* In2PbI3Cl3 (P1, no. 1): DFT-LDA (remark: doubtful: it includes the strain energy of another functional's geometry) ΔE_mix vs. R3 In2PbI6 and R3 In2PbCl6 22.26 meV per atom
* In2PbICl5 (P1, no. 1): DFT-LDA (remark: doubtful: it includes the strain energy of another functional's geometry) ΔE_mix vs. R3 In2PbI6 and R3 In2PbCl6 10.73 meV per atom